First-principles data

| crystal | space group | system | method | mean outward shift of the defect site's first shell of neighbours [Å] | largest shift of a host atom [Å] |
|---|---|---|---|---|---|
| Au5Cu7 | C2/m | neutral Au vacancy (next to 2 Au and 10 Cu), 36-atom cell | r2SCAN | -0.133 | 0.674 |
| TiPtS4 | P-3m1 | Ti_Pt^{0}, supercell size: 24 atoms | rev-vdW-DF2 | 0.056 | 0.201 |
| CsAgCl3 | I4/mmm | V_Ag^{0} (6-fold site), supercell size: 40 atoms | r2SCAN | 0.196 | 0.515 |
| Ba3SiCl2 | Immm | neutral Cl vacancy, 30-atom cell | r2SCAN | 0.010 | 0.033 |
| PtNi5Se8 | I-4m2 | V_Ni^{0} (4-fold site), supercell size: 28 atoms | r2SCAN | 0.092 | 0.093 |
| HfTiGe2O8 | P2 | neutral O vacancy (site 3 of 4), 24-atom cell | r2SCAN | -0.044 | 0.498 |
| InCr3VTe8 | R3m | Vac_Te^{0} (next to 3 Cr and 1 In), supercell size: 26 atoms | r2SCAN | -0.206 | 0.964 |
| Hf2TaNbO8 | Cmm2 | neutral Hf vacancy (site 2 of 2), 24-atom cell | r2SCAN | 0.162 | 0.246 |
| Ag4Zn3 | I4/mmm | Ag_Zn^{0} (next to 4 Ag and 8 Zn), supercell size: 35 atoms | r2SCAN | 0.034 | 0.091 |
| Sc2Ru4GaAl | P4/mmm | V_Sc^{0} (site 2 of 2), supercell size: 32 atoms | r2SCAN | -0.423 | 1.777 |
| Mn3FeSi4 | R3 | neutral Fe vacancy, 32-atom cell | r2SCAN | -0.038 | 0.191 |
| Pb7SnSe8 | P-1 | neutral Pb vacancy (site 2 of 4), 32-atom cell | HSE06 | 0.098 | 0.337 |